tetragonal MnPd₁₄Ag (space group P4/mmm), neutral Pd vacancy (V_Pd) (site 2 of 5), 32-atom cell, from the pure elements; DFT-PBEsol; ΔE_f 1.4 eV
Ti3Si5C8 (space group Cm), Ge substituting for Si (site 5 of 5), 1 in 10; DFT-r2SCAN; theoretical widest DOS gap near the Fermi level E_F 1.467 eV; theoretical energy separation between the highest filled and lowest empty states 1.467 eV